{"formula": "hydrogen-covered AlN(0001)", "case": "neutral As atom on N's site, one top atom in four left bare, the rest capped with H, 1.00 nm² cell", "xc": "r2SCAN+rVV10", "remark": "includes a rearrangement of the surface", "change in the cell's outward dipole (with As in the second atomic layer, from the slab with As in the sixth atomic layer) [e Å]": 0.16, "change in the cell's outward dipole (with As in the fourth atomic layer, from the slab with As in the sixth atomic layer) [e Å]": -0.05}
{"formula": "fluorinated anatase TiO2(101) carrying 5.2 on-top (terminal) and 5.2 bridging F per square nanometre", "case": "etch step *TiF + HCl(g) → *TiF-Cl + H (on 1 O), where Cl is shared with Ti (HCl splitting its H-Cl bond), at a site with one Ti that starts bonded to O at 1.86, O at 1.93, O at 1.93, O at 1.96, O at 2.00 and F at 1.98 Å, 1.16 nm² cell", "xc": "r2SCAN+rVV10", "change in outward dipole moment per cell from the initial surface to the adsorbed products [e Å]": 0.05}